Computed values

CdI2-type iron(II) iodide, 2D sheet, N = 4 layers by r2SCAN+rVV10 → density of states within about 0.2 eV of the Fermi energy 0.886 states/eV per atom, spin polarisation near the Fermi level -100 %, maximum site-projected spin moment 3.506 μB
Hf3CN2 (10-10) [P-3m1, no. 164], 8.4 Å slab by PBE → density of states within about 0.2 eV of the Fermi energy 0.352 states/eV per atom
bcc radium (110), 7.2 Å slab by r²SCAN → density of states within about 0.2 eV of the Fermi energy 1.202 states/eV per atom
MnP-type nickel monosilicide (100), 5.2 Å slab by r²SCAN → density of states within about 0.2 eV of the Fermi energy 0.654 states/eV per atom
Pt2Si [I4/mmm] by WC → density of states within about 0.2 eV of the Fermi energy 0.247 states/eV per atom, average Fermi velocity 10.52 10⁵ m/s
hcp copper [P63/mmc, no. 194] by PW91 → density of states within about 0.2 eV of the Fermi energy 0.306 states/eV per atom, average Fermi velocity 10.70 10⁵ m/s
MoGeSi (001) [Cmcm, no. 63], 9.3 Å slab by PBE → density of states within about 0.2 eV of the Fermi energy 0.616 states/eV per atom
YSn3 (111) [Pm-3m, no. 221], 8.0 Å slab by LDA (remark: doubtful) → density of states within about 0.2 eV of the Fermi energy 0.366 states/eV per atom
Ti2AlN MAX phase (11-20), 7.4 Å slab by PBE → density of states within about 0.2 eV of the Fermi energy 0.625 states/eV per atom
tungsten phosphide (11-20) [P-6m2, no. 187], 6.4 Å slab by revPBE → density of states within about 0.2 eV of the Fermi energy 0.582 states/eV per atom
Ru2PtNi (110) [P4mm, no. 99], 5.7 Å slab by PBEsol → density of states within about 0.2 eV of the Fermi energy 1.268 states/eV per atom
RuCoAl2 (110) [P4/mmm, no. 123], 8.2 Å slab by WC → density of states within about 0.2 eV of the Fermi energy 0.927 states/eV per atom
Mo2AsP [Pmn21], (100) surface, 5.0 Å film by PBE → density of states within about 0.2 eV of the Fermi energy 0.562 states/eV per atom
RuNiSi2, (110)-oriented slab, ~8 Å thick by PBE → density of states within about 0.2 eV of the Fermi energy 0.562 states/eV per atom
IrPd2NiGe2 [P21/m], (010) surface, 5.7 Å film by rVV10 → density of states within about 0.2 eV of the Fermi energy 0.579 states/eV per atom
YTlGe [Cmcm, no. 63] by PBEsol → density of states within about 0.2 eV of the Fermi energy 0.505 states/eV per atom
WMo, (001) film, about 13 Å thick ({110} on the underlying cubic axes) by r²SCAN (remark: doubtful: the average over energy may be far from the value at the Fermi level itself, and can even change the other way) → density of states within about 0.2 eV of the Fermi energy 0.615 states/eV per atom
wilkmanite (trinickel tetraselenide), (001) facet, 10.5 Å slab by PBE → density of states within about 0.2 eV of the Fermi energy 0.680 states/eV per atom
HfSn2 (0001) [P6222, no. 180], 12.8 Å slab by PBE → density of states within about 0.2 eV of the Fermi energy 0.614 states/eV per atom
HfPdBi (110) [I4mm, no. 107], 14.3 Å slab by PBEsol → density of states within about 0.2 eV of the Fermi energy 0.727 states/eV per atom
PdTe2 [P-3m1], (11-20) surface, 4.0 Å film by PBE → density of states within about 0.2 eV of the Fermi energy 0.551 states/eV per atom
HfTi2N3 [I4/mmm], (110) surface, 4.4 Å film by PBEsol → density of states within about 0.2 eV of the Fermi energy 0.381 states/eV per atom
tetragonal lanthanum dicarbide [I4/mmm, no. 139] by PBE+rVV10L → density of states within about 0.2 eV of the Fermi energy 0.334 states/eV per atom, average Fermi velocity 7.357 10⁵ m/s
PdNiGe [Pmn21], (100) surface, 7.8 Å film by r²SCAN → density of states within about 0.2 eV of the Fermi energy 0.607 states/eV per atom